Computed values

GaS, 2D slab, isotropic in-plane strain of +2.4% by r²SCAN+D4 → CBM depth below vacuum 3.88 eV
MnFe<sub>3</sub> in P4/mmm by r2SCAN meta-GGA → net spin moment 1.89 μB per atom